Computed values

Ta6CN2 in P-31m, (11-22) surface | r2SCAN | E_surf: 3.2 J/m^2
Cu3Sc5In2S10 in P3m1 | r2SCAN+rVV10 | calculated minimum vertical gap between the valence and conduction bands: 1.57 eV
Rb2Os2O9 in P-1, no. 2 | r2SCAN | crystal density: 5.19 g cm⁻³ | formation energy ΔE_cp relative to the most competing phases: -19 meV per atom | cohesive energy of the solid: 4.62 eV atom⁻¹
SiTe2 in R3, (10-11) surface | r2SCAN+rVV10 (remark: perhaps lowered by a distortion) | E_surf: 0.4 J/m^2
Ta48Ge15Sb in P1, no. 1 | r2SCAN | volume per atom: 17 A^3/atom
V9S in Cmcm, no. 63 | r2SCAN | formation energy from the elements: -0.2 eV atom⁻¹
CrCoB in Pnma, no. 62 | r2SCAN | volume per atom: 9 A^3/atom
CsBa2Ta2O6(BO3) in Pmc21 | r2SCAN | crystal density: 6.44 g cm⁻³ | cohesive energy of the solid: 6.50 eV atom⁻¹
Hg2CdZnS4 in I-42m | r2SCAN | hydrogenic donor binding energy: 6.0 meV | effective donor Bohr radius a_D: 78.4 angstrom | static permittivity ε_s in the screened Coulomb potential of a point charge: 15.2
Mg2Sn5Te8 in P-3m1, no. 164 | PBEsol | volume per atom: 32 A^3/atom
Ba3V2O7 in I4/mmm, no. 139 | r2SCAN+U | crystal density: 6.17 g cm⁻³ | formation energy ΔE_cp relative to the most competing phases: 52 meV per atom
Sr2ZnO2Cl2 in I4/mmm, no. 139 | r2SCAN | modulus of elasticity in shear: 36 GPa | Young's modulus: 92 GPa